crystal & symmetry & theory & net magnetisation per magnetic atom with non-collinear spins allowed [μ_B] \\
\hline
Fe5SiO8 & R3m & r²SCAN+U & 2.40 \\
Fe1 Nb1 Te3 & No. 11 & r²SCAN+rVV10 & 0.00 \\
Fe1 Li2 O3 Rb1 & No. 63 & r²SCAN+U & 0.00 \\
Fe4 Mn1 O8 Zn1 & No. 216 & r²SCAN+U & 3.00 \\
angelellite (Fe4O3(AsO4)2) & No. 2 & r²SCAN+U & 0.00 \\
Fe3 Mg1 O5 & No. 63 & r²SCAN+U & 0.00 \\
Fe10O11 & P-1 & r²SCAN+U & 0.00 \\